Calculated properties

At the r²SCAN level, a (010)-oriented surface of zinc molybdenum oxide (ZnMoO4) (space group P21/c) (10.2 Å slab) shows a specific surface energy of 0.28 J m-2.